Calculated properties

At the HSE06 hybrid DFT level, ScYPt2 [P4/mmm] shows a lowest optical phonon at the zone centre (negative if imaginary) of 66.05 cm⁻¹.